DFT results

HSE06 with spin–orbit coupling predicts that electrons in Zn2SiO5 (Imm2) has a thermoelectric power (TEP) at 300 K with doping of 1e+18 per cubic centimetre of -410 μV/K, a thermoelectric power (TEP) at 300 K with doping of 1e+19 per cubic centimetre of -218 μV/K and a thermoelectric power (TEP) at 300 K with doping of 1e+20 per cubic centimetre of -71 μV/K.
r²SCAN and r²SCAN+rVV10 predicts that Ag<sub>2</sub>GaSbSe<sub>4</sub> (No. 82) (remark: has imaginary modes) has a high-frequency dielectric constant of 9.31, a refractive index n of 3.05, a refractive index anisotropy (Δn) of 0.085, a below-gap reflectance of 0.256, an α<sub>el</sub> of 38.5 Å³ per formula unit and a highest polar LO phonon frequency of 244 1/cm.
r²SCAN gives CsNa2BO3 (Pmmn) (remark: without LO-TO splitting) a top zone-centre optical mode of 1233 1/cm.
r²SCAN predicts that Ba<sub>2</sub>InO<sub>3</sub>Cl (No. 129) has a Ba phonon band center of 101 1/cm, an In phonon band center of 177 1/cm, an O phonon band center of 325 1/cm and a Cl phonon band center of 149 1/cm.
r²SCAN with spin–orbit coupling predicts that valence-band holes in half-Heusler TiIrAs (No. 216) (remark: The undoped crystal's own electrons and holes change the coefficient by 10 μV/K or more up to 10¹⁸ per cm³ at 900 K, and the second set's often at heavier doping and lower temperature too. Those values hang on the gap, and on giving electrons and holes the same relaxation time. r2SCAN usually makes a gap too narrow. HSE06 gives these bands a gap of 1.42 eV) has a maximum power factor per unit relaxation time (PF/τ) at 300 K of 7.9 ×10¹⁰ W/(m K² s), a maximum power factor per unit relaxation time (PF/τ) at 600 K of 33 ×10¹⁰ W/(m K² s) and a maximum power factor per unit relaxation time (PF/τ) at 900 K of 70 ×10¹⁰ W/(m K² s).
r²SCAN gives the lithium aluminum silicide LiAlSi (No. 216) a highest polar LO phonon frequency of 419 1/cm.
HSE06 with spin–orbit coupling gives the magnesium titanium nitride MgTiN<sub>2</sub> (No. 166) an undoped conductivity σ divided by scattering time τ at 600 K of 3.7e-05 ×10¹⁸ per Ω m s and an undoped conductivity σ divided by scattering time τ at 900 K of 0.0045 ×10¹⁸ per Ω m s.
r²SCAN predicts that the magnesium platinum oxide Mg<sub>2</sub>Pt<sub>3</sub>O<sub>8</sub> (No. 166) has an electron Fröhlich coupling constant of 1.20, an electron polaron stabilization energy of 76 meV, a polaron effective mass m*<sub>p</sub> (electron) of 1.1 mₑ, a hole Fröhlich coupling constant of 1.94, a polaron binding energy for holes of 125 meV and a hole polaron effective mass of 3.4 mₑ.
r²SCAN+rVV10 predicts that Ba<sub>4</sub>In<sub>2</sub>Te<sub>2</sub>Se<sub>5</sub> (No. 127) (T = 300 K) has an a-axis κ<sub>ph</sub> within one 100 nm crystallite of 0.81 W m⁻¹ K⁻¹, a κ<sub>L</sub> along b in a single 100 nm grain of 0.81 W m⁻¹ K⁻¹ and a lattice thermal conductivity along the c axis within a single 100 nm grain of 0.75 W m⁻¹ K⁻¹.
HSE06 with spin–orbit coupling predicts that electrons in BaSrHfZrO6 (P21) has a maximum power factor per unit relaxation time (PF/τ) at 300 K of 10 ×10¹⁰ W/(m K² s), a maximum power factor per unit relaxation time (PF/τ) at 600 K of 35 ×10¹⁰ W/(m K² s) and a maximum power factor per unit relaxation time (PF/τ) at 900 K of 68 ×10¹⁰ W/(m K² s).
r²SCAN+rVV10 gives the cesium erbium zinc selenide CsErZnSe<sub>3</sub> (No. 63) a maximum phonon frequency of 247 1/cm, a highest longitudinal-optic mode frequency at the Brillouin zone centre of 247 1/cm, an average phonon wavenumber of 121 1/cm, a Debye temperature from the first moment of the phonon density of states of 233 K, a widest gap in the phonon density of states of 14 1/cm and a ZPE of 22.5 meV/atom.
r²SCAN with spin–orbit coupling predicts that the sodium zinc germanide Na<sub>2</sub>ZnGe (No. 63) (remark: The undoped crystal's own electrons and holes change the coefficient by 10 μV/K or more up to 10²⁰ per cm³ at 300 K, up to 10²⁰ at 600 K and up to 10²⁰ at 900 K, and the second set's often at heavier doping and lower temperature too. Those values, of which some even have their sign reversed, hang on the overlap, and on giving electrons and holes the same relaxation time. r2SCAN can close a real gap. HSE06 gives these bands no gap) has an intrinsic carrier concentration n<sub>i</sub> at T = 300 K of 8.3e+19 cm⁻³, an intrinsic carrier concentration n<sub>i</sub> at T = 600 K of 1.2e+20 cm⁻³ and an intrinsic carrier concentration n<sub>i</sub> at T = 900 K of 1.7e+20 cm⁻³.